According to r²SCAN, Cs3CoBr5 (I4/mcm) (remark: doubtful) has a mean electron mass of 4.03 m_e. At the r²SCAN level, Sc3Y2N5 (Immm) (remark: doubtful) shows a mean electron mass of 0.23 m_e. According to GFN1-xTB (tight binding), 27R-SiC ((0001) plane strained biaxially by +2.4%, remaining dimensions unchanged) has a mean electron mass of 0.59 m_e. Measurements on unstrained SiC (phase not stated) find an electron mass of 0.6 m_e. According to PBE, AlYO3 (P3m1) has a mean electron mass of 0.39 m_e. According to PBE, YGaAl6O12 (P1) has a mean electron mass of 0.37 m_e. According to GLLB-SC, M'-YTaO4 (P2/c) has a mean electron mass of 2.24 m_e. According to r²SCAN, C (Fd-3m) has a mean electron mass of 0.38 m_e. As measured, it has an electron mass of 0.386 m_e (diamond, single crystal, conductivity, time-resolved cyclotron resonance). According to PBE, AgCdVO4 (Pnma) (-1.2% [001] uniaxial strain) has a mean electron mass of 0.93 m_e. At the PBEsol level, Ba2PbSn3O9 (P4/mmm) shows a mean electron mass of 0.21 m_e. According to optB88-vdW, InAl5P6 (Pmm2) (remark: doubtful) has a mean electron mass of 0.37 m_e. According to GLLB-SC, Sc3AlN4 (P-43m) (+0.75% [110] uniaxial strain) has a mean electron mass of 0.44 m_e. At the r²SCAN level, InAl3P2As2 (Pmm2) (+1.6% [100] uniaxial strain) shows a mean electron mass of 0.30 m_e.